compound; symmetry; functional; dω/dP of the highest-frequency Γ-point mode [cm⁻¹ per GPa]; mode Grüneisen parameter γ_i for the highest zone-centre optical mode; dω/dP of the highest Raman-active mode [cm⁻¹ per GPa]; minimum Grüneisen parameter of zone-center modes above 50 cm⁻¹; bulk modulus from hydrostatic compression [GPa]; maximum zone-center phonon frequency without the nonanalytic correction [cm⁻¹]
RbCrO2; R-3m; r2SCAN; 4.60; 1.07; 4.60; 0.86; 126; 545